PET-OMat-S (machine-learned potential) gives HfSi4C3Ge2 (space group I-4m2) (-1% uniaxial strain along [001]) a volume per atom of 15.4 Å3/atom.